| Crystal | System | Theory | Remark | Result |
|---|---|---|---|---|
| amorphous Ga-Zn oxide (Ga:Zn = 2:1) | H atom (neighbours Zn at 1.71 Å (which has 3 O), Ga at 1.84 Å (3 O); nearest O at 2.47 and 2.51 Å) at an O vacancy with one H 3.0 Å away (charge 0; as H on metal; the missing O was bonded to 2 Ga and 2 Zn; the metals nearest to the vacant site are Ga at 1.9 Å, Zn at 2.1 Å, Ga at 2.1 Å, Zn at 3.2 Å and Ga at 3.2 Å) | r2SCAN | a learned potential made the glass; this form is never the stable one in HSE06 | s-orbital spin population in the atom's PAW sphere 0.024 electrons |
| amorphous In-Ga oxide (In:Ga = 1:2) | O atom (neighbours Ga at 1.88 Å (which has 4 O), Ga at 1.99 Å (4 O), In at 2.21 Å (4 O); 5.85 Å from the defect) at an O vacancy holding one H (charge 0; as H on metal; the missing O was bonded to 4 In; nearest metals In at 2.0 Å, In at 2.3 Å, In at 2.4 Å, Ga at 3.4 Å and Ga at 3.6 Å) | r2SCAN | a learned potential made the glass; it may ionize in a larger cell; this form is never the stable one in HSE06 | s-orbital spin population in the atom's PAW sphere 0.010 electrons; p-orbital spin population in the atom's PAW sphere 0.017 electrons |
| a-InGaZnO4 model prepared by cooling at 3 K/ps | In atom (neighbours O at 2.10, 2.13, 2.18, 2.23 and 2.39 Å; nearest metal In at 3.17 Å; 2.09 Å from the defect) at an O vacancy holding one H (charge 0; as H on metal; the missing O was bonded to 2 In and 1 Zn; nearest metals In at 1.9 Å, In at 2.1 Å, Zn at 2.1 Å, Ga at 3.3 Å and Zn at 3.4 Å) | r2SCAN | a learned potential made the glass; it may ionize in a larger cell; this form is never the stable one in HSE06 | s-orbital spin population in the atom's PAW sphere 0.051 electrons; p-orbital spin population in the atom's PAW sphere 0.024 electrons; atomic d spin population ρd within the PAW radius 0.004 electrons |
| amorphous In-Ga-Zn oxide (In:Ga:Zn = 4:1:1) | O atom (neighbours Ga at 1.81 Å (which has 3 O), In at 2.12 Å (6 O), In at 2.25 Å (5 O); 3.59 Å from the defect) at an O vacancy (charge +1; the missing O was bonded to 2 In, 1 Ga and 1 Zn; nearest metals Zn at 1.9 Å, Ga at 2.0 Å, In at 2.5 Å, In at 2.7 Å and Ga at 3.2 Å) | LAK on r²SCAN geometries | a learned potential made the glass; the structure isn't a minimum in HSE06; this form is never the stable one in HSE06 | s-orbital spin population in the atom's PAW sphere 0.004 electrons; p-orbital spin population in the atom's PAW sphere 0.081 electrons |
| amorphous In-Zn oxide (In:Zn = 1:2) | In atom (neighbours O at 2.06, 2.10, 2.12, 2.18 and 2.23 Å; nearest metal Zn at 3.11 Å; 2.41 Å from the defect) at an O vacancy holding one H (charge 0; as H on metal; the missing O was bonded to 1 In and 3 Zn; nearest metals Zn at 2.0 Å, Zn at 2.3 Å, Zn at 2.3 Å, In at 2.4 Å and Zn at 2.7 Å) | HSE06 on r²SCAN geometries | a learned potential made the glass; it may ionize in a larger cell; this form is never the stable one in HSE06 | s-orbital spin population in the atom's PAW sphere 0.002 electrons; p-orbital spin population in the atom's PAW sphere 0.001 electrons; atomic d spin population ρd within the PAW radius 0.002 electrons |
| amorphous InGaZnO_x (In/Ga/Zn molar ratio 1/4/1) | In atom (neighbours O at 2.12, 2.13, 2.18, 2.19, 2.25 and 2.43 Å; nearest metal Ga at 3.33 Å; 4.85 Å from the defect) at an O vacancy holding one H (charge 0; as H on metal; the missing O was bonded to 3 Ga and 1 Zn; nearest metals Ga at 1.7 Å, Ga at 1.9 Å, Ga at 2.5 Å, Zn at 2.7 Å and Ga at 3.6 Å) | r2SCAN | a learned potential made the glass; it may ionize in a larger cell; this form is never the stable one in HSE06 | s-orbital spin population in the atom's PAW sphere 0.008 electrons; p-orbital spin population in the atom's PAW sphere 0.003 electrons; atomic d spin population ρd within the PAW radius 0.001 electrons |
| amorphous InGaZnO_x (In/Ga/Zn molar ratio 1/1/2) | O atom (neighbours Zn at 1.98 Å (which has 4 O), Zn at 2.01 Å (2 O), In at 2.19 Å (6 O), In at 2.26 Å (5 O); 2.77 Å from the defect) at an O vacancy with one H 2.1 Å away (charge 0; as H on metal; the missing O was bonded to 1 In, 1 Ga and 2 Zn; the metals nearest to the vacant site are Zn at 1.6 Å, Zn at 1.9 Å, In at 2.2 Å, Ga at 3.0 Å and Ga at 3.5 Å) | r2SCAN | a learned potential made the glass; it may ionize in a larger cell; this form is never the stable one in HSE06 | s-orbital spin population in the atom's PAW sphere 0.003 electrons; p-orbital spin population in the atom's PAW sphere 0.034 electrons |
| amorphous In-Ga-Zn oxide (In:Ga:Zn = 5:1:6) | Zn atom (neighbours O at 1.94, 1.99 and 2.02 Å; H at 1.58 Å; nearest metal In at 2.95 Å; 1.58 Å from the defect) at an O vacancy holding one H (charge 0; as H on metal; the missing O was bonded to 2 In and 2 Zn; nearest metals In at 1.7 Å, In at 2.1 Å, Zn at 2.5 Å, Zn at 2.7 Å and Zn at 2.9 Å) | r2SCAN | a learned potential made the glass; it may ionize in a larger cell; this form is never the stable one in HSE06 | s-orbital spin population in the atom's PAW sphere 0.015 electrons; p-orbital spin population in the atom's PAW sphere 0.015 electrons; atomic d spin population ρd within the PAW radius 0.003 electrons |
| amorphous InGaZnO_x (In/Ga/Zn molar ratio 10/1/1) | H atom (neighbours Ga at 1.61 Å (which has 3 O); nearest O at 2.68 and 2.79 Å) at an O vacancy holding one H (charge 0; as H on metal; the missing O was bonded to 2 In and 1 Ga; nearest metals Ga at 2.1 Å, In at 2.4 Å, In at 2.8 Å, In at 3.2 Å and In at 3.5 Å) | r2SCAN | a learned potential made the glass; it may ionize in a larger cell; this form is never the stable one in HSE06 | s-orbital spin population in the atom's PAW sphere 0.008 electrons |
| amorphous InGaZnO_x (In/Ga/Zn molar ratio 2/1/1) | O atom (neighbours Ga at 1.98 Å (which has 3 O), In at 2.17 Å (5 O), Zn at 2.17 Å (3 O), In at 2.21 Å (6 O); 2.8 Å from the defect) at an O vacancy with one H 3.4 Å away (charge 0; as H on metal; the missing O was bonded to 3 In and 1 Zn; the metals nearest to the vacant site are Ga at 1.7 Å, In at 1.8 Å, In at 2.3 Å, Zn at 2.9 Å and In at 3.6 Å) | LAK on r²SCAN geometries | a learned potential made the glass; this form is never the stable one in HSE06 | s-orbital spin population in the atom's PAW sphere 0.009 electrons; p-orbital spin population in the atom's PAW sphere 0.062 electrons |
| amorphous GaZnO_x (Ga/Zn = 1/5) | Ga atom (neighbours O at 1.84, 1.89 and 1.91 Å; nearest metal Ga at 2.76 Å; 1.7 Å from the defect) with the most spin in its sphere at an O vacancy (charge +1; the missing O was bonded to 1 Ga and 3 Zn; nearest metals Ga at 1.7 Å, Zn at 2.0 Å, Zn at 2.6 Å, Zn at 2.8 Å and Ga at 3.2 Å) | LAK on r²SCAN geometries | a learned potential made the glass; this form is never the stable one in HSE06 | s-orbital spin population in the atom's PAW sphere 0.106 electrons; p-orbital spin population in the atom's PAW sphere 0.112 electrons; atomic d spin population ρd within the PAW radius 0.004 electrons |